With optB86b-vdW, we obtain for a bilayer of GaSe-type Ga2SeTe (Se-Ga-Ga-Te from the bottom) on SnSe2 in AbC BaaB stacking (bottom-up stacking notation, uppercase anions, strained into a commensurate 1×1 cell) (remark: not checked against measurements; rough, as the gap is nearly or fully closed; sensitive to the choice of valence shells) an energy relative to AbC AccA stacking of 0.05 meV per unit cell and a distance from the top atomic plane of the lower layer to the bottom atomic plane of the upper layer of 3.048 Å.
With HSE06-D3(BJ) on r2SCAN+rVV10 geometries, we obtain for a bilayer of GaSe-type GaInS2 (S-Ga-In-S from the bottom) on HfSe2 in AbC CbbC stacking (bottom-up stacking notation, uppercase anions, strained into a commensurate 1×1 cell) (remark: not checked against measurements; sensitive to the layer spacing, which this method didn't relax) an energy relative to AbC AccA stacking of 112.90 meV per unit cell.
With HSE06-D3(BJ) on r2SCAN+rVV10 geometries, we obtain for an antiparallel bilayer of GaSe-type AlS on PtS2 midway between AbC AccA and AbC BaaB stacking (bottom-up stacking notation, uppercase anions, strained into a commensurate 1×1 cell) (remark: not checked against measurements; sensitive to the layer spacing, which this method didn't relax) an energy relative to AbC AccA stacking of 24.96 meV per unit cell.
Calculations on an antiparallel bilayer of GaSe-type AlSe on HfSe2 in AbC CbbC stacking (bottom-up stacking notation, uppercase anions, strained into a commensurate 1×1 cell) with optB86b-vdW (remark: not checked against measurements; sensitive to the choice of valence shells) yield an energy relative to AbC AccA stacking of 73.40 meV per unit cell and a distance from the top atomic plane of the lower layer to the bottom atomic plane of the upper layer of 3.729 Å.